Simulation summary

monoclinic HfO2 in P21/c, P on O's site, charge +1, on the O site with 3 Hf at 2.04 to 2.14 Å, atom: Hf with 6 O at 2.04 to 2.23 Å and 1 P at 2.48 Å, 2.3 Å from the defect
functional: r2SCAN ΔSCF
remark: such values missed their lab check, which had only other elements; the frozen core may make Hf's shifts 10 to 20% too large
Hf 4f core-level shift relative to the perfect crystal: -0.25 eV
initial-state term of ΔE_B(Hf 4f) (defective minus perfect crystal): 0.10 eV
core-hole screening component of the hafnium 4f XPS chemical shift vs. the defect-free crystal: -0.35 eV

Zn substitutional at the W site of freestanding single-layer 2H-WS2
functional: r2SCAN+rVV10
remark: such values missed their lab check
(+/0) level relative to the valence band maximum: 0.12 eV
(+/0) level's depth below the conduction band minimum: 1.86 eV
Fermi-level position of the +1/0 charge-state transition, with the vacuum level as zero: -5.84 eV
(0/-) level relative to the valence band maximum: 1.08 eV
(0/-) level's depth below the conduction band minimum: 0.90 eV
Fermi-level position of the 0/-1 charge-state transition, with the vacuum level as zero: -4.88 eV

antipolar orthorhombic (Pbca) ZrO2 with C on 3.12% of the cation sites, stress-free, one quasi-random Zr31CO64 cell
functional: r²SCAN
remark: not checked against measurements
relative energy (polar Pca2_1 phase = 0): -6.5 meV per formula unit

AlBrI2* -> AlI2* + Br* on γ-TiAl(110) with Al termination
functional: optB88-vdW//rev-vdW-DF2
remark: the same calculation in rev-vdW-DF2 missed its lab check
activation barrier relative to the adsorbed reactant: 0.07 eV
saddle-point energy with respect to the gaseous reactant: -2.16 eV

antipolar orthorhombic (Pbca) ZrO2 co-doped with 6.25 cat.% La and 6.25 cat.% Ta, stress-free, one quasi-random Zr28La2Ta2O64 cell
functional: HSE06 on r2SCAN+rVV10 geometries
remark: not checked against measurements
theoretical bandgap energy (counting any defect levels): 5.12 eV

CHC overlayer on TiN(100) with both N and Ti exposed, 1.07 nm² cell
functional: optB88-vdW//rev-vdW-DF2
remark: not checked against measurements; at best metastable in rev-vdW-DF2
mean energy of formation per adsorbate from CH4(g) and H2(g) at 10.2 per nm²: 4.45 eV

the gas-phase reaction TiF4(PH3) → TiF4 + PH3
functional: ωB97M-V//PBE0-D3(BJ)
remark: not checked against measurements
bond dissociation enthalpy at 298 K: 17.3 kJ mol⁻¹
reaction Gibbs energy, Δ_rG, at T = 298 K and p = 1 bar: -19 kJ mol⁻¹
reaction Gibbs energy, Δ_rG, at T = 500 K and p = 1 bar: -45 kJ mol⁻¹
reaction Gibbs energy, Δ_rG, at T = 700 K and p = 1 bar: -70 kJ mol⁻¹

wurtzite AlN(0001) film sandwiched between Al-terminated CoAl(001) electrodes under short-circuit conditions, 8 cation planes thick, CsCl-type CoAl strained to fit the film, abrupt single-domain model, planes counted from the interface that the polarization points away from
functional: r2SCAN+rVV10
remark: not checked against measurements
DOS(E_F) of cation plane 7: 0.0019 per eV per cation
DOS(E_F) of cation plane 8: 0.023 per eV per cation

AlMe3 adsorbed on amorphous SiO2 with 2.1 OSiMe3 and 2.1 OH per nm², coverage 0.69 per nm², intact
functional: ωB97M-V//r2SCAN+rVV10
remark: not checked against measurements; distant slab atoms move, so it may depend on the cell's size; one small patch, and a learned potential made the glass; the surface is metastable, as it has a lower form
adsorption energy referenced to half a gas-phase Al2Me6 dimer: -0.68 eV

amorphous InGaZnO4, In atom (neighbours O at 2.15, 2.16, 2.20, 2.21, 2.26 and 2.35 Å; nearest metal Zn at 3.16 Å; 5.27 Å from the defect) at an O vacancy (charge +1; the missing O was bonded to 2 In and 2 Zn; nearest metals Zn at 1.9 Å, In at 2.1 Å, In at 2.4 Å, Ga at 3.0 Å and Zn at 3.4 Å)
functional: r²SCAN
remark: a learned potential made the glass; it may ionize in a larger cell; this form is never the stable one in HSE06
site-projected s spin magnetisation (PAW sphere): 0.003 electrons
l = 1 projected spin population in the atom's PAW augmentation sphere: 0.000 electrons
atomic d spin population ρ_d within the PAW radius: 0.000 electrons

ionizing collision of an electron with a free SeBr2 molecule producing SeBr + Br⁺ + 2e
functional: B2GP-PLYP-D3(BJ)//ωB97X-D3(BJ)
remark: not checked against measurements
thermodynamic threshold (T = 0 K): 13.62 eV

6.25 cat.% La-doped monoclinic (P21/c) ZrO2 with charge-compensating vacancies on 1.56% of the oxygen sites and the dopants filling consecutive cation planes perpendicular to the c axis of the polar phase, stress-free, Zr30La2O63 cell
functional: PBEsol
average low-frequency dielectric constant at constant strain: 21.2
lowest eigenvalue of the clamped static dielectric tensor: 17.6
intermediate principal static dielectric constant (strain-clamped): 22.0
highest principal static relative permittivity at constant strain: 23.9

clean m-ZrO2(-111) surface with an adsorbed Ru_4 cluster, lowest heaped or upright form
functional: r2SCAN+rVV10
shortest Ru-Ru bond length in the cluster: 2.28 Å
shortest distance to a surface O atom: 2.07 Å
Q_Bader of the cluster: 0.31 e
Σm_Hirshfeld over the cluster atoms (spin only): 3.8 μB
adhesion energy relative to the free cluster frozen in its supported geometry (positive = bound): 6.18 eV

gadolinium- and gallium-doped Pca2_1 ZrO2 with the two dopants on 3.12% and 3.12% of the cation sites respectively and 1.56% of the O sites vacant for charge compensation, stress-free, one quasi-random Zr30GdGaO63 cell, single domain, axis 1 the long one and 3 along the polarization as counted from fluorite
functional: HSE06
remark: not checked against measurements
elastic stiffness constant C44: 77 GPa
elastic stiffness constant C55: 66 GPa
elastic stiffness constant C66: 105 GPa

reaction CoHCl* + H* → CoCl* + H2* on the Al/Co-terminated CoAl(110) surface
functional: optB88-vdW//rev-vdW-DF2
remark: the same calculation in rev-vdW-DF2 missed its lab check; the program warned about an electronic state; only an estimate, as no saddle converged
E_a relative to separately adsorbed reactants: 1.10 eV

otherwise H-covered Ge(001)-2×1, reaction PH3(g) → PH2* + H* (dissociative adsorption) at the two atoms of one dimer (bare Ge and bare Ge), 2.56 nm² cell
functional: HSE06-D3(BJ)//r2SCAN+rVV10
remark: not checked against measurements
adsorption energy before reaction (negative if bound): -1.07 eV
reaction energy with the separated reactants as the zero of energy, to the product: -1.80 eV

amorphous Si3N4 with 4.3 NH2 and 4.3 NH per nm², reaction N-H* + MoO2Cl2 → N-MoO2Cl* + HCl at a full inhibitor layer of 1,2,4-triazole (bound by triazole + NH2* → C2H2N3* + NH3; 3.4 per nm²), 1.16 nm² cell
functional: r2SCAN+rVV10
remark: one patch of a glass that a learned potential made; the slab has a lower form
atoms-in-molecules (AIM) charge of the reacting N atom at the transition state: -2.08 e
atoms-in-molecules (AIM) charge of the reacting H atom at the transition state: 0.42 e
atoms-in-molecules (AIM) charge of the reacting Mo atom at the transition state: 2.54 e
atoms-in-molecules (AIM) charge of the reacting Cl atom at the transition state: -0.49 e

dissociative (e,2e) reaction of gas-phase AlBr leading to Br⁺ and atomic Al
functional: PBE0-D3(BJ)//ωB97X-D3(BJ)
remark: not checked against measurements
thermodynamic threshold (T = 0 K): 16.20 eV

fully strained (unrelaxed in-plane) epitaxial Co layer on V(110)
functional: r2SCAN+rVV10
remark: this method missed its lab check on wetting; the program warned about an electronic state; the slab's magnetism may be an artefact; the reference is hcp Co, though this method puts fcc lower
incremental formation energy per atom of layer 1 vs. unstrained bulk metal (negative values indicate wetting): -0.24 eV
change in surface energy on adding the first monolayer, relative to the bulk metal: -0.60 J/m²

Al(CH3CH(CH2)CH3)Cl adsorbed on Al/Rh-terminated RhAl(110)
functional: rev-vdW-DF2
nearest surface Rh distance from adsorbate Al: 2.54 Å
shortest adsorbate-surface Al-Al bond length: 2.83 Å
nearest surface Al distance from adsorbate Cl: 2.54 Å
Al–C bond length in the adsorbate: 1.98 Å
length of the longest C-C bond within the adsorbed species: 1.54 Å
Al–Cl bond length in the adsorbate: 2.29 Å

the sublimation 1/2 W2Cl10(s) → WCl5(g), molecular crystal, space group P-1, 1 formula unit per primitive cell, hypothetical packing copied from the Mo analogue
functional: rev-vdW-DF2
remark: this method missed its lab check on differences between like compounds; the crystal's electronic state is unsure; this functional's sublimation energies depend on the pseudopotentials
electronic energy change on sublimation (no vibrational terms): 107.8 kJ mol⁻¹
ΔH_sub(298 K): 102.8 kJ mol⁻¹

aqueous hydrolysis of the silicon–nitrogen bond by H2O in silicon nitride modeled as the SiF3-N(SiH3)2 cluster, 3 further explicit waters, in pure water, associative path
functional: LC-ωPBE-D3(BJ)/SMD//B3LYP-D4
remark: this method missed its lab check; no saddle was found, so a constrained structure stands in for it
ΔG_TS1 referenced to the separate reactants (Si–O bond making and H transfer, T = 25 °C): 32.8 kJ mol⁻¹

B in place of one Zr atom 1.1 Å below the Si-terminated ZrSi2(021) surface, axes c < a < b, B relaxes off the site
functional: BEEF-vdW on rescaled rev-vdW-DF2 geometries
remark: the same calculation in rev-vdW-DF2 missed its lab check on pure metals; metastable, as a structure with a displaced host atom lies over 1 eV lower
substitution energy E_sub with BH3 gas minus 3/2 H2 as the B reservoir and solid Zr as the Zr reservoir: 3.59 eV

gas-phase dissociative ionization e⁻ + BMeEt → BMe + C2H5⁺ + 2 e⁻
functional: CCSD(T)//ωB97X-D3(BJ)
remark: not checked against measurements
thermodynamic threshold (T = 0 K): 11.01 eV